First-principles data

Q: What does HSE06 on r²SCAN geometries give for MgZnO2 (Pmc21) with 6.25% of the Mg sites occupied by Ce (1.3×10²¹ cm⁻³) (ordered alloy, periodic dopants in charge state q = 0, undoped lattice parameters from r2SCAN, w/o SOC) (remark: not checked against measurements)?
A: The height of the Fermi level above the conduction band bottom for rigid-band doping of the pure crystal to the same free-electron density is 1.103 eV and the electronic density of states at E_F from the undoped band structure, rigidly filled with the same number of conduction electrons is 2.2e+21 per eV per cm³.

Q: What does ωB97X-D3(BJ) give for the gas-phase abstraction Pt(MeCp)(CH3)3 + O → Pt(MeCp)(CH2)(CH3)2 + OH?
A: The Hirshfeld charge of Pt in the first product is 0.49 e, the newly formed O–H bond distance in product 2 is 0.98 Å, the Mayer bond order of the new O-H bond in the second product is 0.99 and the Hirshfeld charge on O in the second product is -0.17 e.

Q: What does HSE06 give for a vacancy on the O sublattice paired with a Ga-for-Hf substitution in ordered Hf0.5Zr0.5O2 [#7] (O position, neighbour shell 2 Hf + 1 Zr averaging 2.11 Å, spin moment 0 μB at q = +1, 1 μB at q = 0, metastable at q = +1) (remark: one charge is never the lowest (negative U); such barriers missed their lab check, and real ones can be far lower)?
A: The nonradiative electron capture barrier in the Marcus approximation, charge state +1 before capture is 0.01 eV.

Q: What does HSE06 (relaxed in HSE06) + transition-state theory with r²SCAN prefactors give for amorphous indium silicon oxide (In:Si = 5:1 in atomic ratio) with interstitial hydrogen (155-atom model no. 2) (remark: a learned potential made the glass; the activation energy is too high, to judge by measurements on In-Ga-Zn oxides)?
A: The defect diffusivity at 100 °C in charge state +1, as log10(D in cm²/s) is -18.4, the defect diffusivity at 200 °C in charge state +1, as log10(D in cm²/s) is -14.8, the defect diffusivity at 300 °C in charge state +1, as log10(D in cm²/s) is -12.4 and the defect diffusivity at 400 °C in charge state +1, as log10(D in cm²/s) is -10.8.

Task: estimate the HSE06 ΔSCF on r²SCAN+rVV10 geometries result for an N atom (bonded to 2 C and Hf, and to Ga of the surface) of intact adsorbed HfCp(NMe2)3 on clean GaAs(110) (coverage = 0.74/nm2) (remark: its lab check passed, but had no case like this).
Answer: binding energy E_b of the nitrogen 1s level with respect to the vacuum level of the surface without adsorbates (calibrated to one measured line) 403.51 eV

Task: estimate the r²SCAN on HSE06 geometries result for Tc on Zn's site in wurtzite ZnO [P63mc] (charge +2, spin 1/2, about Cs symmetry, nucleus: Zn with 4 O at 1.97 to 2.02 Å, 3.42 Å from the atom with the most spin) (remark: the ground state is unsure; the isotropic part lacks core polarization).
Answer: ⁶⁷Zn isotropic hyperfine interaction A_iso 9.89 MHz and Zn-67 anisotropic HFCC A_dip (A∥ = A_iso + 2A_dip) 0.57 MHz

Q: What does DD-PBE0 on HSE06 geometries give for Pb on Al's site in alpha-Al2O3 [R-3c] (charge 0, spin 1/2, about C3 symmetry, nucleus: Pb with 6 O at 2.10 to 2.33 Å, part of the defect and with the most spin)?
A: The net unpaired spin inside the atomic Voronoi polyhedron is 0.348 electrons.

Task: estimate the HSE06-D3(BJ)//r²SCAN+rVV10 result for the etch step (*N)2SiF2 + HF(g) + NH3(g) → (*N)SiF3 + *NH + NH3(g) (HF breaking the Si-N back bond, with NH3 as the proton's relay; once the site has reacted with 1 HF) on NH2/NH-terminated β-Si3N4(10-10) (4.5 and 4.5 nm⁻², respectively) (simulation cell with a 1.32 nm² cross-section parallel to the surface) (remark: not checked against measurements; a proton is already shared or passed in the adsorbed state).
Answer: co-adsorption energy of both molecules before reaction (negative if bound) -1.53 eV

Q: What does r²SCAN give for a monolayer of NbOI2-type NbOFCl (Cl and F on alternate bridges, with the metals paired across Cl) (in a form with the cell's two metals shifted opposite ways, on the polar form's lattice) (remark: not checked against measurements)?
A: The E_rel (reference: polar structure) is -5.97 meV per 8-atom cell.

Task: estimate the r²SCAN with HSE06 band edges result for an Ir-for-B substitution in Al7BN8 [#8] (chemically ordered alloy) (remark: spin-orbit coupling matters here, and is left out; less sure for a partly filled d or f shell; the host's gap may be too narrow).
Answer: ε(−/2−) − E_v 3.95 eV, E_c − ε(−/2−) 1.14 eV, ε(2−/3−) − E_v 4.51 eV and E_c − ε(2−/3−) 0.58 eV

Task: estimate the HSE06 result for the H interstitial paired with an Y-for-Hf substitution in monoclinic hafnium dioxide (most stable configuration of each charge state) (remark: not checked against measurements).
Answer: lowest eigenvalue of the elastic dipole tensor in charge state 0 (positive for lattice expansion) 5.8 eV, middle principal value of the elastic dipole tensor P_ij at q = 0 (positive = expands the crystal) 9.6 eV and highest principal component of the elastic dipole tensor, P_max (charge state 0, positive for expansion of the host) 14.9 eV

Task: estimate the PBE0-D3(BJ)//ωB97X-D3(BJ) result for the abstraction RhH(PF3)4(g) + O(g) → Rh(PF3)4(g) + OH(g) (remark: the same calculation in ωB97M-V missed its lab check on transition metals' reaction enthalpies).
Answer: 298 K reaction enthalpy -114.0 kJ/mol

Task: estimate the rev-vdW-DF2 result for Si3H8(ads) → SiH3SiHSiH3(ads) + H(ads) on Si-terminated TaSi2(10-12), CH3O-precovered at 7.9 nm⁻² (1.53 nm² of surface per periodic cell) (remark: this method missed its lab check on clean surfaces' barriers; the layer has a lower arrangement that the search missed; the surface itself rearranges; counts from the reactant's rearranged layer; the top may be too high, as its layer is in a higher form than the reactant's; the search may have missed a lower arrangement of the layer; may include a further rebuilding of the surface; getting through the layer probably has a higher barrier; only an estimate, as no saddle converged; it binds differently on the clean surface; further bonds break past the saddle).
Answer: difference in gas-referenced transition-state energy between the covered and clean surfaces (covered − clean) 1.98 eV

Task: estimate the HSE06 ΔSCF on r²SCAN geometries result for an O atom (neighbours Ga at 2.08 Å (which has 4 O), In at 2.09 Å (5 O), In at 2.19 Å (6 O), In at 2.31 Å (6 O); 2.68 Å from the defect) at an O vacancy holding one H (charge +1; as H on metal; the missing O was bonded to 2 In and 1 Ga; nearest metals Ga at 1.8 Å, In at 2.1 Å, In at 2.6 Å, In at 3.2 Å and In at 3.7 Å) in amorphous In-Ga-Zn-O (In:Ga:Zn = 3:1:1) (remark: not checked against measurements; a learned potential made the glass; without the cell's charged background, about 0.2 eV higher per unit of positive charge).
Answer: O 1s binding energy relative to the average for oxygen in the defect-free film 0.25 eV

Q: What does PBEsol (partly with r²SCAN force constants) + T-matrix and Boltzmann transport give for an Ag-for-Zn substitution in indium gallium zinc oxide [#160] (orientationally averaged, ordered configuration, 1×10²⁰ cm⁻³ defects in the +1 charge state, without scattering by free carriers) (remark: the same calculation in r2SCAN missed its lab check on dopants that give free carriers; the defect's scattering is probably a little low; the real, disordered material conducts heat much less well)?
A: The thermal conductivity (lattice part, 200 K) is 28.0 W/(m K), the thermal conductivity (lattice part, 400 K) is 13.0 W/(m K) and the thermal conductivity (lattice part, 600 K) is 8.64 W/(m K).

Q: What does r²SCAN give for P migration by the interstitial mechanism in Ta2N [P-31m] (at rest P takes a site of N and pushes that atom out, at the highest saddle for diffusion within the (001) plane, P next to 6 Ta and 2 N, host Ta displaced off the lattice sites)?
A: The shortest P-Ta interatomic distance is 2.21 Å, the shortest P-N interatomic distance is 2.77 Å, the distance from P to the nearest ideal Ta lattice site (vacant) is 1.50 Å and the P hop length is 3.04 Å.

Q: What does RPBE give for O in an interstitial site at the (10-11) twin boundary of WC-structured TaN (0.90 nm² per solute atom) (remark: not checked against measurements)?
A: The Rice-Wang change in work of separation per solute atom, solute at its most stable site on either fracture surface (negative if embrittling) is -2.87 eV.

Task: estimate the rev-vdW-DF2 result for Al(CH3)3 adsorbed on the Cp-precovered, Al/Sc-terminated Al3Sc(111) surface (3.0 Cp/nm²) (2.03 nm² of surface per periodic cell) (remark: the surface itself rearranges; may include a further rebuilding of the surface).
Answer: Bader net charge Q_ads -0.01 e, Δφ on adsorption 0.23 eV and harmonic ν_max of the adsorbate 3002 cm⁻¹

Task: estimate the rev-vdW-DF2 result for Ru(acac)3* + O* → Ru(acac)2* + CH3C(O)2CHC(CH3)O* on Ru(10-11) (acac: acetylacetonate) (remark: this method missed its lab check; close to its periodic image, so may depend on the cell's size; the saddle is only one stage's, and another may be higher; the barrier may be far too high, as the path may not begin at the reactant's lowest pose; DFT didn't follow the whole path).
Answer: activation barrier with respect to the separately adsorbed reactants 1.94 eV

Q: What does HSE06 on r²SCAN geometries give for an O atom (bonded to 4 In; 3.98 Å from the defect) at an O vacancy with one H 3.6 Å away (charge -1; as H on metal; the missing O was bonded to 3 In and 1 Ga; the metals nearest to the vacant site are Ga at 1.3 Å, In at 1.7 Å, In at 2.6 Å, In at 2.6 Å and In at 3.7 Å) in a-In-Ga-O (cation ratio In:Ga = 3:1) (remark: such values missed their lab check; a learned potential made the glass; metals trap two of the electrons, and in HSE06 such forms are almost never as stable as charge +1)?
A: The C_Q (e²qQ/h) of ¹⁷O is 1.71 MHz.

Task: estimate the HSE06 ΔSCF result for an N atom (bonded to 4 Si at 1.78 to 1.96 Å; 2.1 Å from the defect's centre; 4.1 Å into the amorphous Si3N4 from the interface at the N face (000-1) of Al0.25Ga0.75N) at an N vacancy (charge +3; 4.0 Å into the amorphous Si3N4 from the interface at the N face (000-1) of Al0.25Ga0.75N) in a stack of Si3N4 on the polar faces of Al0.25Ga0.75N (remark: atoms' shifts narrowly missed their lab check; one small model of the interface; includes this model's interface dipole).
Answer: N 1s core-level shift relative to the mean binding energy inside defect-free Al0.25Ga0.75N 2.62 eV

Q: What does HSE06 give for a regular Si-O bond near the interface of HfO2/SiO2 on Si0.75Ge0.25(001) strained to Si (0.5 Å into the amorphous SiO2 from interface 1, the upper (001) face of Si0.75Ge0.25 against SiO2, total charge 0, reaction: Si-O + NH3 → Si-NH2 + H-O) (remark: one path at one site in one model; the molecule starts bonded to another atom; may include a change elsewhere in the stack; the products have a lower arrangement; not checked against measurements)?
A: The total-energy change from initial to final state is 2.49 eV.

Q: What does r²SCAN give for the oxygen monovacancy (V_O) in rutile germanium oxide [#136] (neutral charge state) (remark: a lower structure may have been missed; this charge state may not be the stable one)?
A: The radial distance r from the vacancy site to each of the 2 nearest Ge atoms is 1.78 Å and the distance of the 3rd closest germanium atom from the vacancy center is 2.04 Å.

Task: estimate the HSE06 result for a near-interface Ge vacancy in SiO2/Si0.75Ge0.25(110) (Si0.75Ge0.25 pseudomorphic to Si) (depth in Si0.75Ge0.25 = 8.7 Å relative to interface 1, first-shell neighbours 2×Ge, 2×Si) (remark: one site in one model; one charge is only metastable; this method missed its lab check).
Answer: defect transition level above the valence band of Si0.75Ge0.25 for charge +1 → 0, without lattice relaxation after the transition 0.15 eV, lattice relaxation energy following the vertical +1 → 0 transition 0.33 eV, defect transition level above the valence band of Si0.75Ge0.25 for charge 0 → +1, without lattice relaxation after the transition -0.44 eV, lattice relaxation energy following the vertical 0 → +1 transition 0.27 eV and offset ΔQ of the potential energy minima in the configuration coordinate diagram, +1/0 9.3 amu^½ Å